Calculated properties

Cu, (110) face, thickness t = 7.6 Å; MACE-MPA-0 (machine-learned potential); surface energy γ 1.51 J/m^2 [measured: Cu (Fm-3m): mean surface energy 1.725 J/m² (crystal-vapor)]
Ni-Cd-Sn compound Ni$_3$Cd$_2$Sn$_2$ (#12), (001) face, thickness t = 9.8 Å; optB88-vdW (remark: doubtful: it includes the strain energy of another functional's geometry); surface energy γ 1.07 J/m^2